InGaZnO4 (amorphous), H atom (neighbours Ga at 1.56 Å (which has 4 O); nearest O at 2.82 and 2.83 Å) at an O vacancy holding one H (charge 0; as H on metal; the missing O was bonded to 2 Ga and 1 Zn; nearest metals Ga at 1.9 Å, Zn at 2.5 Å, Ga at 2.9 Å, Ga at 3.0 Å and In at 3.6 Å)
functional: LAK on r2SCAN geometries
remark: a learned potential made the glass; this form is never the stable one in HSE06
net s spin on the atom (in its PAW sphere): 0.001 electrons

In-Ga-Zn oxide (amorphous, 2:1:1 metal atomic ratio), In atom (neighbours O at 2.10, 2.18, 2.18, 2.20, 2.29 and 2.39 Å; nearest metal In at 3.20 Å; 5.14 Å from the defect) at an O vacancy (charge +1; the missing O was bonded to 3 In and 1 Zn; nearest metals In at 1.9 Å, Zn at 2.2 Å, In at 2.3 Å, In at 2.4 Å and Ga at 3.3 Å)
functional: DFT (r2SCAN)
remark: a learned potential made the glass; this form is never the stable one in HSE06
net s spin on the atom (in its PAW sphere): 0.002 electrons
net p spin on the atom (in its PAW sphere): 0.000 electrons
net d spin on the atom (in its PAW sphere): 0.000 electrons

amorphous Ga-Zn-O with Ga:Zn = 5:1, H atom (neighbours Ga at 1.59 Å (which has 3 O), Ga at 1.90 Å (5 O); nearest O at 2.58 and 2.66 Å) at an O vacancy holding one H (charge 0; as H on metal; the missing O was bonded to 3 Ga; nearest metals Ga at 1.8 Å, Ga at 2.0 Å, Ga at 2.1 Å, Ga at 3.2 Å and Ga at 3.4 Å)
functional: DFT (r2SCAN)
remark: a learned potential made the glass; it may ionize in a larger cell; this form is never the stable one in HSE06
net s spin on the atom (in its PAW sphere): 0.010 electrons

amorphous In-Zn-O with In:Zn = 5:1, In atom (neighbours O at 2.12, 2.18, 2.22, 2.25 and 2.30 Å; nearest metal Zn at 2.88 Å; 1.95 Å from the defect) with the most spin in its sphere at an O vacancy (charge +1; the missing O was bonded to 1 In and 2 Zn; nearest metals Zn at 1.8 Å, In at 2.0 Å, Zn at 2.3 Å, In at 3.1 Å and In at 3.6 Å)
functional: DFT (r2SCAN)
remark: a learned potential made the glass; it may ionize in a larger cell; this form is never the stable one in HSE06
net s spin on the atom (in its PAW sphere): 0.069 electrons
net p spin on the atom (in its PAW sphere): 0.061 electrons
net d spin on the atom (in its PAW sphere): 0.010 electrons

amorphous In-Ga-Zn oxide (In:Ga:Zn = 1:3:6), H atom (neighbours Zn at 1.73 Å (which has 3 O), Ga at 1.85 Å (3 O); nearest O at 2.55 and 2.77 Å) at an O vacancy holding one H (charge 0; as H on metal; the missing O was bonded to 1 Ga and 3 Zn; nearest metals Ga at 1.8 Å, Zn at 1.9 Å, Zn at 2.4 Å, Zn at 2.7 Å and Ga at 2.9 Å)
functional: DFT (r2SCAN)
remark: a learned potential made the glass; it may ionize in a larger cell; this form is never the stable one in HSE06
net s spin on the atom (in its PAW sphere): 0.022 electrons

amorphous Ga-Zn oxide (Ga:Zn = 1:1), O atom (neighbours Ga at 1.87 Å (which has 4 O), Ga at 1.96 Å (3 O), Zn at 2.05 Å (4 O), Zn at 2.08 Å (4 O); 2.88 Å from the defect) at an O vacancy (charge +1; the missing O was bonded to 1 Ga and 2 Zn; nearest metals Ga at 1.7 Å, Zn at 2.0 Å, Zn at 2.1 Å, Zn at 2.9 Å and Zn at 3.8 Å)
functional: DFT (r2SCAN)
remark: a learned potential made the glass; this form is never the stable one in HSE06
net s spin on the atom (in its PAW sphere): 0.004 electrons
net p spin on the atom (in its PAW sphere): 0.039 electrons

amorphous In-Zn-O with In:Zn = 1:3, O atom (neighbours Zn at 1.98 Å (which has 3 O), Zn at 1.99 Å (5 O), Zn at 2.00 Å (5 O), Zn at 2.01 Å (4 O); 2.72 Å from the defect) at an O vacancy holding two H (charge +1; as two H on metals; the missing O was bonded to 1 In and 3 Zn; nearest metals Zn at 1.9 Å, Zn at 2.1 Å, Zn at 2.2 Å, In at 2.4 Å and Zn at 3.0 Å)
functional: LAK on r2SCAN geometries
remark: a learned potential made the glass; the structure isn't a minimum in HSE06; this form is never the stable one in HSE06
net s spin on the atom (in its PAW sphere): 0.002 electrons
net p spin on the atom (in its PAW sphere): 0.063 electrons

In-Ga-Zn oxide (amorphous, 2:1:2 metal atomic ratio), Ga atom (neighbours O at 1.81, 1.85, 1.90 and 1.93 Å; nearest metal Zn at 3.09 Å; 4.44 Å from the defect) at an O vacancy (charge +1; the missing O was bonded to 2 Ga and 1 Zn; nearest metals Ga at 1.6 Å, Zn at 2.2 Å, Ga at 2.7 Å, Zn at 2.9 Å and Ga at 3.4 Å)
functional: DFT (r2SCAN)
remark: a learned potential made the glass; this form is never the stable one in HSE06
net s spin on the atom (in its PAW sphere): 0.005 electrons
net p spin on the atom (in its PAW sphere): 0.004 electrons
net d spin on the atom (in its PAW sphere): 0.002 electrons

In-Ga-Zn oxide (amorphous, 1:3:2 metal atomic ratio), In atom (neighbours O at 2.08, 2.13, 2.18, 2.20 and 2.22 Å; nearest metal Zn at 3.04 Å; 3.1 Å from the defect) at interstitial H (charge 0; as H on metal; nearest metals In at 2.2 Å, Ga at 2.7 Å, Ga at 2.9 Å, Zn at 3.0 Å and Zn at 3.0 Å)
functional: HSE06 on r2SCAN geometries
remark: a learned potential made the glass; this form is never the stable one in HSE06
net s spin on the atom (in its PAW sphere): -0.001 electrons
net p spin on the atom (in its PAW sphere): -0.001 electrons
net d spin on the atom (in its PAW sphere): 0.000 electrons

amorphous Ga-Zn oxide (Ga:Zn = 2:1), Zn atom (neighbours O at 1.96, 1.98, 1.98, 2.02 and 2.36 Å; nearest metal Ga at 3.07 Å; 2.06 Å from the defect) at an O vacancy holding one H (charge 0; as H on metal; the missing O was bonded to 2 Ga and 1 Zn; nearest metals Ga at 1.6 Å, Ga at 1.8 Å, Zn at 2.1 Å, Ga at 3.2 Å and Ga at 3.3 Å)
functional: DFT (r2SCAN)
remark: a learned potential made the glass; this form is never the stable one in HSE06
net s spin on the atom (in its PAW sphere): -0.001 electrons
net p spin on the atom (in its PAW sphere): -0.001 electrons
net d spin on the atom (in its PAW sphere): 0.001 electrons

amorphous In-Zn-O with In:Zn = 1:1, O atom (neighbours Zn at 1.97 Å (which has 3 O), Zn at 2.03 Å (4 O), In at 2.13 Å (5 O), In at 2.22 Å (6 O); 2.93 Å from the defect) at an O vacancy (charge +1; the missing O was bonded to 1 In and 2 Zn; nearest metals Zn at 1.7 Å, Zn at 1.9 Å, In at 2.1 Å, Zn at 3.4 Å and Zn at 3.5 Å)
functional: DFT (r2SCAN)
remark: a learned potential made the glass; this form is never the stable one in HSE06
net s spin on the atom (in its PAW sphere): 0.003 electrons
net p spin on the atom (in its PAW sphere): 0.041 electrons

In-Ga-Zn oxide (amorphous, 2:3:1 metal atomic ratio), O atom (neighbours Ga at 1.83 Å (which has 3 O), Ga at 1.90 Å (4 O), In at 2.48 Å (6 O); 3.06 Å from the defect) at an O vacancy holding one H (charge 0; as H on metal; the missing O was bonded to 1 In and 2 Ga; nearest metals Ga at 1.8 Å, Ga at 1.9 Å, In at 2.2 Å, Ga at 3.5 Å and Ga at 3.8 Å)
functional: HSE06 on r2SCAN geometries
remark: a learned potential made the glass; this form is never the stable one in HSE06
net s spin on the atom (in its PAW sphere): 0.004 electrons
net p spin on the atom (in its PAW sphere): 0.073 electrons

amorphous In-Ga-O with In:Ga = 1:1, O atom (neighbours Ga at 1.84 Å (which has 4 O), In at 2.02 Å (3 O), In at 2.25 Å (5 O); 4.25 Å from the defect) at interstitial H (charge 0; as a hydroxyl; nearest metals Ga at 2.4 Å, Ga at 2.6 Å, In at 2.7 Å, In at 2.8 Å and Ga at 2.8 Å)
functional: HSE06 on r2SCAN geometries
remark: a learned potential made the glass; this form is never the stable one in HSE06
net s spin on the atom (in its PAW sphere): 0.005 electrons
net p spin on the atom (in its PAW sphere): 0.049 electrons

In-Ga-Zn oxide (amorphous, 1:4:1 metal atomic ratio), H atom (neighbours Zn at 1.75 Å (which has 5 O), Ga at 2.13 Å (4 O); nearest O at 2.22 and 2.32 Å) with the most spin in its sphere at interstitial H (charge 0; as H on metal; nearest metals Zn at 1.7 Å, Ga at 2.1 Å, Ga at 2.6 Å, Ga at 2.7 Å and Ga at 3.1 Å)
functional: LAK on r2SCAN geometries
remark: a learned potential made the glass; this form is never the stable one in HSE06
net s spin on the atom (in its PAW sphere): 0.261 electrons

amorphous Ga-Zn-O with Ga:Zn = 1:2, Ga atom (neighbours O at 1.84, 1.85, 1.88 and 1.95 Å; nearest metal Zn at 2.81 Å; 2.1 Å from the defect) at an O vacancy holding one H (charge 0; as H on metal; the missing O was bonded to 3 Ga; nearest metals Ga at 1.7 Å, Ga at 1.9 Å, Ga at 2.1 Å, Zn at 2.6 Å and Zn at 3.4 Å)
functional: HSE06 on r2SCAN geometries
remark: a learned potential made the glass; it may ionize in a larger cell; this form is never the stable one in HSE06
net s spin on the atom (in its PAW sphere): 0.011 electrons
net p spin on the atom (in its PAW sphere): 0.017 electrons
net d spin on the atom (in its PAW sphere): 0.010 electrons

amorphous Ga-Zn-O with Ga:Zn = 1:5, O atom (neighbours Ga at 1.84 Å (which has 3 O), Ga at 1.87 Å (4 O), Zn at 1.97 Å (4 O); 3.18 Å from the defect) at an O vacancy holding one H (charge 0; as H on metal; the missing O was bonded to 1 Ga and 2 Zn; nearest metals Zn at 1.8 Å, Zn at 2.1 Å, Zn at 2.7 Å, Zn at 2.8 Å and Ga at 2.8 Å)
functional: HSE06 on r2SCAN geometries
remark: a learned potential made the glass; the structure isn't a minimum in HSE06; this form is never the stable one in HSE06
net s spin on the atom (in its PAW sphere): 0.007 electrons
net p spin on the atom (in its PAW sphere): 0.079 electrons

amorphous In-Ga-O with In:Ga = 1:2, In atom (neighbours O at 2.13, 2.15, 2.15, 2.18, 2.25 and 2.35 Å; nearest metal Ga at 3.07 Å; 4.85 Å from the defect) at an O vacancy (charge +1; the missing O was bonded to 2 In and 1 Ga; nearest metals Ga at 1.7 Å, In at 2.0 Å, In at 2.3 Å, Ga at 3.4 Å and Ga at 3.4 Å)
functional: DFT (r2SCAN)
remark: a learned potential made the glass; this form is never the stable one in HSE06
net s spin on the atom (in its PAW sphere): 0.004 electrons
net p spin on the atom (in its PAW sphere): 0.004 electrons
net d spin on the atom (in its PAW sphere): 0.002 electrons

amorphous In-Ga-O with In:Ga = 1:5, H atom (neighbours Ga at 1.63 Å (which has 3 O), In at 2.19 Å (4 O); nearest O at 2.57 and 2.79 Å) at an O vacancy holding one H (charge 0; as H on metal; the missing O was bonded to 1 In and 2 Ga; nearest metals In at 1.9 Å, Ga at 2.0 Å, Ga at 2.3 Å, Ga at 3.2 Å and Ga at 3.6 Å)
functional: DFT (r2SCAN)
remark: a learned potential made the glass; this form is never the stable one in HSE06
net s spin on the atom (in its PAW sphere): 0.046 electrons

Ga2O3 (amorphous), Ga atom (neighbours O at 1.88, 1.88, 1.91, 2.02 and 2.12 Å; nearest metal Ga at 2.98 Å; 2.51 Å from the defect) at interstitial H (charge 0; as H on metal; nearest metals Ga at 1.8 Å, Ga at 2.5 Å, Ga at 2.5 Å, Ga at 2.8 Å and Ga at 3.0 Å)
functional: LAK on r2SCAN geometries
remark: a learned potential made the glass; this form is never the stable one in HSE06
net s spin on the atom (in its PAW sphere): -0.002 electrons
net p spin on the atom (in its PAW sphere): -0.003 electrons
net d spin on the atom (in its PAW sphere): 0.000 electrons

In-Ga-Zn oxide (amorphous, 1:1:4 metal atomic ratio), Zn atom (neighbours O at 1.94, 1.96 and 1.98 Å; H at 1.79 Å; nearest metal Zn at 2.81 Å; 1.79 Å from the defect) at interstitial H (charge 0; as H on metal; nearest metals Zn at 1.8 Å, Zn at 1.8 Å, Ga at 3.1 Å, In at 3.1 Å and Zn at 3.2 Å)
functional: LAK on r2SCAN geometries
remark: a learned potential made the glass; the structure isn't a minimum in HSE06; this form is never the stable one in HSE06
net s spin on the atom (in its PAW sphere): -0.008 electrons
net p spin on the atom (in its PAW sphere): 0.006 electrons
net d spin on the atom (in its PAW sphere): 0.042 electrons

In-Ga-Zn oxide (amorphous, 1:2:1 metal atomic ratio), O atom (neighbours Zn at 1.86 Å (which has 3 O), Ga at 1.94 Å (6 O), Zn at 1.97 Å (4 O); 2.3 Å from the defect) at interstitial H (charge 0; as H on metal; nearest metals Zn at 1.7 Å, Zn at 2.6 Å, Ga at 2.9 Å, Ga at 3.2 Å and Zn at 3.3 Å)
functional: LAK on r2SCAN geometries
remark: a learned potential made the glass; the structure isn't a minimum in HSE06; this form is never the stable one in HSE06
net s spin on the atom (in its PAW sphere): 0.008 electrons
net p spin on the atom (in its PAW sphere): 0.233 electrons

In-Ga-Zn oxide (amorphous, 1:1:2 metal atomic ratio), Zn atom (neighbours O at 1.91, 1.93, 2.02 and 2.32 Å; nearest metal Zn at 3.11 Å; 4.58 Å from the defect) at an O vacancy (charge +1; the missing O was bonded to 2 Ga and 1 Zn; nearest metals Ga at 1.6 Å, Ga at 2.0 Å, Zn at 2.3 Å, Zn at 3.5 Å and Ga at 3.6 Å)
functional: DFT (r2SCAN)
remark: a learned potential made the glass; this form is never the stable one in HSE06
net s spin on the atom (in its PAW sphere): 0.002 electrons
net p spin on the atom (in its PAW sphere): 0.003 electrons
net d spin on the atom (in its PAW sphere): 0.002 electrons

In-Ga-Zn oxide (amorphous, 3:2:1 metal atomic ratio), In atom (neighbours O at 2.08, 2.09, 2.12, 2.16 and 2.17 Å; nearest metal In at 3.28 Å; 4.8 Å from the defect) at an O vacancy (charge +1; the missing O was bonded to 3 In; nearest metals In at 2.1 Å, In at 2.4 Å, In at 3.2 Å, In at 3.3 Å and Ga at 3.5 Å)
functional: HSE06 on r2SCAN geometries
remark: a learned potential made the glass; it may ionize in a larger cell; this form is never the stable one in HSE06
net s spin on the atom (in its PAW sphere): 0.011 electrons
net p spin on the atom (in its PAW sphere): 0.003 electrons
net d spin on the atom (in its PAW sphere): 0.001 electrons

amorphous In-Zn-O with In:Zn = 1:5, In atom (neighbours O at 2.08, 2.12, 2.15, 2.17, 2.33 and 2.46 Å; nearest metal Zn at 2.97 Å; 5.21 Å from the defect) at an O vacancy (charge +1; the missing O was bonded to 4 Zn; nearest metals Zn at 1.8 Å, Zn at 1.9 Å, Zn at 2.0 Å, Zn at 2.5 Å and Zn at 3.2 Å)
functional: LAK on r2SCAN geometries
remark: a learned potential made the glass; this form is never the stable one in HSE06
net s spin on the atom (in its PAW sphere): 0.001 electrons
net p spin on the atom (in its PAW sphere): 0.001 electrons
net d spin on the atom (in its PAW sphere): 0.001 electrons